the reaction Mo(C6H6)2* → Mo(cyclo[CCHCHCHCHCH])(C6H6)* + H* on Mo(321) precovered with 10.8 O per nm², 1.67 nm² cell / optB88-vdW//rev-vdW-DF2 (remark: the same calculation in rev-vdW-DF2 missed its lab check on clean surfaces' barriers; the clean surface was searched harder than the layer; it binds differently on the clean surface) / ETS(covered) − ETS(clean), both relative to the gas phase: 3.59 eV